DFT results

wurtzite Ga0.75Sc0.25N with In on 16.7% of the cation sites, stress-free, one quasi-random Ga28Sc12In8N48 cell, single domain | LDA (remark: not checked against measurements) | piezoelectric tensor component e33 1.54 C m⁻² | piezoelectric tensor component e31 -0.57 C m⁻² | piezoelectric tensor component e15 -0.31 C m⁻² | piezoelectric stress constant e31,f of a clamped thin film -1.32 C m⁻²
Ge (space group Fd-3m), Sn substituting for Ge at the (111) coherent twin boundary, charge 0 | PBEsol on rescaled r²SCAN geometries (VASP) (remark: not checked against measurements) | segregation energy at the site closest to the fault plane (negative = bound) -0.027 eV